First-principles data

crystal, case, functional, remark, result
amorphous SiO2 with 4.1 OH per nm², "reaction Mo(cht)(CO)3 → Mo(cht)(CO)2* + CO (Mo(cht)(CO)3 = tricarbonyl(cycloheptatriene)molybdenum) at a full inhibitor layer of acetic acid (bound by AcOH + OH* → C2H3O2* + H2O; 3.4 per nm²), less one molecule per cell,, 1.45 nm² cell, gas at 10 Pa", transition-state theory on ωB97M-V//r2SCAN+rVV10, "not checked against measurements; from a constrained structure, not a true saddle; one patch of a glass that a learned potential made; the slab has a lower form; with estimated vibrations", "log10(r_net / s⁻¹) per site at 150 °C, competing reactions neglected -17.8; log10(r_net / s⁻¹) per site at 250 °C, competing reactions neglected -14.6; log10(r_net / s⁻¹) per site at 350 °C, competing reactions neglected -12.5"
bare ruthenium(0001), "reaction [C2H5O]* + Ru(EtCp)2 → EtCp* + [C2H5O]Ru(EtCp) (Ru(EtCp)2 = bis(ethylcyclopentadienyl)ruthenium) at a full inhibitor layer of ethanol (bound by EtOH → C2H5O* + ½ H2; 5.7 per nm²), less one molecule per cell,, 1.57 nm² cell, gas at 10 Pa", transition-state theory on r2SCAN+rVV10, "not checked against measurements; from a constrained structure, not a true saddle; the separated products may be too high; with estimated vibrations", "log10(r_net / s⁻¹) per site at 150 °C, competing reactions neglected -26.2; log10(r_net / s⁻¹) per site at 250 °C, competing reactions neglected -21.5; log10(r_net / s⁻¹) per site at 350 °C, competing reactions neglected -18.3"
bare Mo(110), "reaction [C2H5O]* + Ru(EtCp)2 → EtCp* + [C2H5O]Ru(EtCp) (Ru(EtCp)2 = bis(ethylcyclopentadienyl)ruthenium) at a full inhibitor layer of ethanol (bound by EtOH → C2H5O* + ½ H2; 5.9 per nm²), 1.54 nm² cell, gas at 10 Pa", transition-state theory on optB88-vdW//r2SCAN+rVV10, "not checked against measurements; a structure isn't fully relaxed; an inhibitor lifts off the surface, over an unknown barrier; from a constrained structure, not a true saddle; the final products' energy is unknown; with estimated vibrations", "log10(r_net / s⁻¹) per site at 150 °C, competing reactions neglected -56.4; log10(r_net / s⁻¹) per site at 250 °C, competing reactions neglected -45.9; log10(r_net / s⁻¹) per site at 350 °C, competing reactions neglected -38.7"
bare tungsten(110), "reaction BuSH → C4H9* + S* + H* (in which further bonds part too; BuSH = butanethiol), 1.13 nm² cell, gas at 10 Pa", transition-state theory on rev-vdW-DF2//r2SCAN+rVV10, this method missed its lab check on sticking probabilities; a lower path may exist; other bonds change too; with estimated vibrations, "log10(r_net / s⁻¹) per site at 150 °C, competing reactions neglected 3.0; log10(r_net / s⁻¹) per site at 250 °C, competing reactions neglected 4.3; log10(r_net / s⁻¹) per site at 350 °C, competing reactions neglected 4.3; log10(r_net / s⁻¹) per site at 450 °C, competing reactions neglected 4.3"
amorphous Al2O3 surface bearing 7.2 OH groups per nm², "reaction [C2H3O2]* + MoCp2H2 → H* + [C2H3O2]MoH(C5H5)2* (MoCp2H2 = bis(cyclopentadienyl)dihydridomolybdenum) at a full inhibitor layer of acetic acid (bound by AcOH + OH* → C2H3O2* + H2O; 5.4 per nm²), less one molecule per cell,, 1.11 nm² cell, gas at 10 Pa", transition-state theory on rev-vdW-DF2//r2SCAN+rVV10, "not checked against measurements; from a constrained structure, not a true saddle; one patch of a glass that a learned potential made; the product can fall back, so it assumes a further step that takes 1 s; the reference layer relaxed to a lower form; the slab has a lower form; with estimated vibrations", "log10(r_net / s⁻¹) per site at 150 °C, competing reactions neglected -28.6; log10(r_net / s⁻¹) per site at 250 °C, competing reactions neglected -25.8; log10(r_net / s⁻¹) per site at 350 °C, competing reactions neglected -23.9"
amorphous Si3N4 with 4.3 NH2 and 4.3 NH per nm², "reaction N-H* + Hf(NMe2)4 → N-Hf(NMe2)3* + HNMe2 (Hf(NMe2)4 = tetrakis(dimethylamido)hafnium) at a full inhibitor layer of butanoic acid (bound by nPrCOOH + NH2* → C4H7O2* + NH3; 4.3 per nm²), 1.16 nm² cell, gas at 10 Pa", transition-state theory on ωB97M-V//r2SCAN+rVV10, "not checked against measurements; from a constrained structure, not a true saddle; its edge-sharing tetrahedra may be unusually reactive; one patch of a glass that a learned potential made; the final products' energy is unknown; the slab has a lower form; with estimated vibrations", "log10(r_net / s⁻¹) per site at 150 °C, competing reactions neglected -53.3; log10(r_net / s⁻¹) per site at 250 °C, competing reactions neglected -44.4; log10(r_net / s⁻¹) per site at 350 °C, competing reactions neglected -38.3"